## Ta5AlGe2 [I4/mcm, #140]
DFT-r2SCAN results
spin polarization of the current (negative for minority spin): 0.00 %
minimum plasma frequency over all directions: 2.30 eV
maximum plasma frequency over all directions: 2.51 eV
resistivity–mean free path product: 41.3 10⁻¹⁶ Ω m²
minimum ρλ over the transport axes: 38.7 10⁻¹⁶ Ω m²
highest ρλ among the transport axes: 42.7 10⁻¹⁶ Ω m²

## Ag2MgTe2 [Fdd2], (110) surface
r²SCAN+rVV10 results
E_surf: 0.4 J m-2

## MgAl3SiN5 [P21, #4], temperature: 300
Boltzmann equation in PET-MAD, on a structure that the potential relaxed and DFT didn't results
proportion of lattice thermal conductivity due to interband phonon tunnelling at room temperature (Boltzmann transport, machine-learned interatomic potential): 0.77 %
relative contribution of four-phonon processes to the scattering of heat-carrying modes at room temperature, from the Boltzmann transport equation with a machine-learned potential: 1.7 %
phonon mean-free-path at a normalised accumulated thermal conductivity of 0.5 at room temperature (Peierls–Boltzmann equation, ML interatomic potential): 286.1 nm
lattice thermal conductivity κ_a at room temperature (Boltzmann transport, ML potential): 93.58 W m⁻¹ K⁻¹
κ_lat along the b axis at room temperature from the phonon Boltzmann equation with a machine-learned potential: 105.21 W m⁻¹ K⁻¹
MLIP-based BTE lattice thermal conductivity along c at room temperature: 96.49 W m⁻¹ K⁻¹

## ordered GeSe0.5S0.5 [R3m, #160], (11-20) slab
DFT-r2SCAN results
remark: perhaps lowered by a distortion
E_surf: 0.3 J m-2